Simulation summary

NiAs2O6 (P-31m, no. 162); HSE03; calculated band-gap energy 3.75 eV